monoclinic gallium sesquioxide, N_O–S_O complex, lowest-energy configuration for each charge state by r2SCAN (remark: not checked against measurements) -> relaxation volume (charge +3, Fermi level at the valence band top) 14.1 Å³, relaxation volume (charge +3, Fermi level at the conduction band bottom) 35.7 Å³, slope of the formation energy with tensile biaxial strain in the (001) plane (charge +3, Fermi level at the valence band top) -82 meV/%, slope of the formation energy with tensile strain under uniaxial stress along [100] (charge +3, Fermi level at the valence band top) 18 meV/%
alpha-calcium difluoride, point defect Brᵢ, in the lowest-energy configuration along its migration path by DD-r2SCAN (remark: not checked against measurements) -> relaxation volume (charge -1, Fermi level at the valence band top) 38.1 Å³, relaxation volume (charge -1, Fermi level at the conduction band bottom) 26.7 Å³
4H-carborundum, B_C–Cl_C complex, lowest-energy configuration for each charge state by DD-r2SCAN (remark: not checked against measurements) -> relaxation volume (charge 0) 16.6 Å³, slope of the formation energy with tensile biaxial strain in the (001) plane (charge 0) -475 meV/%, slope of the formation energy with tensile strain under uniaxial stress along [100] (charge 0, minimum over orientations) -204 meV/%, slope of the formation energy with tensile strain under uniaxial stress along [100] (charge 0, maximum over orientations) -160 meV/%
alpha-Al2O3 (space group R-3c), Si on Al's site next to Si on Al's site, in its lowest form at each charge by HSE06 (remark: the pair may not be bound; not checked against measurements) -> relaxation volume (charge +2, Fermi level at the valence band top) -4.3 Å³, relaxation volume (charge +2, Fermi level at the conduction band bottom) 12.1 Å³, slope of the formation energy with tensile biaxial strain in the (001) plane (charge +2, Fermi level at the valence band top) 283 meV/%, slope of the formation energy with tensile strain under uniaxial stress along [100] (charge +2, Fermi level at the valence band top, minimum over orientations) 98 meV/%, slope of the formation energy with tensile strain under uniaxial stress along [100] (charge +2, Fermi level at the valence band top, maximum over orientations) 101 meV/%
zincblende gallium monoarsenide (space group F4̄3m), Be_Ga–Va_As complex, lowest-energy configuration for each charge state by HSE06 -> relaxation volume (charge +2, Fermi level at the valence band top) 11.2 Å³, relaxation volume (charge +2, Fermi level at the conduction band bottom) 48.7 Å³, slope of the formation energy with tensile biaxial strain in the (001) plane (charge +2, Fermi level at the valence band top) -58 meV/%, slope of the formation energy with tensile strain under uniaxial stress along [110] (charge +2, Fermi level at the valence band top, minimum over orientations) -33 meV/%, slope of the formation energy with tensile strain under uniaxial stress along [110] (charge +2, Fermi level at the valence band top, maximum over orientations) -24 meV/%
zirconium(IV) silicate (ZrSiO₄) (space group I4₁/amd), point defect Inᵢ, in the lowest-energy configuration along its migration path by HSE06 (remark: a rival form or path lies close; not checked against measurements) -> relaxation volume (charge +3, Fermi level at the valence band top) 18.4 Å³, relaxation volume (charge +3, Fermi level at the conduction band bottom) 31.6 Å³
monoclinic hafnium(IV) oxide (space group P2₁/c), C_O–Ca_Hf complex, lowest-energy configuration for each charge state by r2SCAN (remark: not checked against measurements) -> relaxation volume (charge -1, Fermi level at the valence band top) 11.7 Å³, relaxation volume (charge -1, Fermi level at the conduction band bottom) 10.8 Å³
Si2N2O (space group Cmc21), Al on Si's site next to a vacancy of N, in its lowest form at each charge by HSE06 (remark: not checked against measurements) -> relaxation volume (charge 0) -0.3 Å³, slope of the formation energy with tensile biaxial strain in the (001) plane (charge 0) -42 meV/%, slope of the formation energy with tensile strain under uniaxial stress along [100] (charge 0) -29 meV/%
zircon-type hafnium(IV) silicate, La_Hf–Va_O complex, lowest-energy configuration for each charge state by r2SCAN (remark: not checked against measurements) -> relaxation volume (charge -1, Fermi level at the valence band top) 12.5 Å³, relaxation volume (charge -1, Fermi level at the conduction band bottom) 8.6 Å³, slope of the formation energy with tensile biaxial strain in the (001) plane (charge -1, Fermi level at the valence band top) -233 meV/%, slope of the formation energy with tensile strain under uniaxial stress along [100] (charge -1, Fermi level at the valence band top, minimum over orientations) -142 meV/%, slope of the formation energy with tensile strain under uniaxial stress along [100] (charge -1, Fermi level at the valence band top, maximum over orientations) -79 meV/%
titanium disilicide (TiSi₂) (space group Fddd), one extra S atom, on the Si sublattice, displacing the host Si, axes ordered a < b < c by r2SCAN -> relaxation volume (192-site supercell) 17.6 Å³, distance from the defect atom to the nearest Ti atom 2.47 Å, Bader charge of the S defect atom -1.16 e
gold (Au) (space group Fm3̄m), one chlorine atom captured by a single vacancy, Cl adjacent to 12 Au by r2SCAN (remark: rough, from a coarse k-mesh) -> relaxation volume 4.0 Å³
zinc-blende InP (space group F-43m), N on P's site next to a vacancy of P, in its lowest form at each charge by HSE06 -> relaxation volume (charge -1, Fermi level at the valence band top) -48.0 Å³, relaxation volume (charge -1, Fermi level at the conduction band bottom) -62.1 Å³, slope of the formation energy with tensile biaxial strain in the (001) plane (charge -1, Fermi level at the valence band top, minimum over orientations) 106 meV/%, slope of the formation energy with tensile biaxial strain in the (001) plane (charge -1, Fermi level at the valence band top, maximum over orientations) 349 meV/%, slope of the formation energy with tensile strain under uniaxial stress along [110] (charge -1, Fermi level at the valence band top, minimum over orientations) 44 meV/%, slope of the formation energy with tensile strain under uniaxial stress along [110] (charge -1, Fermi level at the valence band top, maximum over orientations) 174 meV/%
HfZrO4 (space group Pc), Al on Zr's site next to Ti on Hf's site, an ordered alloy, in its lowest form at each charge by HSE06 (remark: the pair may not be bound; not checked against measurements) -> relaxation volume (charge -3, Fermi level at the valence band top) 2.9 Å³, relaxation volume (charge -3, Fermi level at the conduction band bottom) -2.3 Å³
C-type scandium sesquioxide, N_O–N_O complex, lowest-energy configuration for each charge state by HSE06 (remark: not checked against measurements) -> relaxation volume (charge +1, Fermi level at the valence band top) 3.0 Å³, relaxation volume (charge +1, Fermi level at the conduction band bottom) 4.3 Å³
rhombohedral perovskite lanthanum aluminium oxide, point defect Cr_Al, lowest-energy configuration for each charge state by HSE06 (remark: rough, as the host's stress is far from linear; not checked against measurements) -> relaxation volume (charge +2, Fermi level at the valence band top) 1.4 Å³, relaxation volume (charge +2, Fermi level at the conduction band bottom) -1.5 Å³
α-quartz germanium(IV) oxide (space group P3₁21), F_O–F_O complex, lowest-energy configuration for each charge state by r2SCAN (remark: the pair may not be bound; not checked against measurements) -> relaxation volume (charge +2, Fermi level at the valence band top) -3.1 Å³, relaxation volume (charge +2, Fermi level at the conduction band bottom) 10.2 Å³, slope of the formation energy with tensile biaxial strain in the (001) plane (charge +2, Fermi level at the valence band top) 32 meV/%, slope of the formation energy with tensile strain under uniaxial stress along [100] (charge +2, Fermi level at the valence band top, minimum over orientations) -12 meV/%, slope of the formation energy with tensile strain under uniaxial stress along [100] (charge +2, Fermi level at the valence band top, maximum over orientations) 27 meV/%